When rock salt CsH(111) surface (Fm-3m) (top layer half a plane of Cs, then H) is calculated with r2SCAN+rVV10, the surface energy per unit area is 0.38 J m⁻².

When Sr3W2O9(001) surface (C2/c) (top layer Sr, then 3 O) is calculated with r2SCAN, the surface energy per unit area is 0.63 J m⁻².

When HgZnTe2(110) surface (Pmc2_1) (top layer HgZnTe2, then HgZnTe2) is calculated with r2SCAN+rVV10, the surface energy per unit area is 0.29 J m⁻².

We ran r2SCAN on NaAuS4O14(10-1) surface (P2_1/c) (top layer half a plane of O, then O, S, 2 O, half a plane of O, S, half a plane of O, O, O, NaAu, O, S, O, O, 2 O, half a plane of O and S) and found that its surface energy per unit area is 0.16 J m⁻².

We ran r2SCAN on Zn4BeS5(001) surface (I-4m2) (top layer half a plane of Be, then S) and found that its surface energy per unit area is 0.79 J m⁻².

We ran r2SCAN on the (010) surface of Sc2Ge3 (Immm) (ending in Ge over Sc2Ge) and found that its surface energy per unit area is 0.89 J m⁻².

We ran r2SCAN on the (001) surface of YbRh2Ge2 (I4/mmm) (ending in half a plane of Yb over Ge) and found that its surface energy per unit area is 1.25 J m⁻².

When CaC2(001) surface (I4/mmm) (top layer C, then Ca) is calculated with r2SCAN, the surface energy per unit area is 0.65 J m⁻².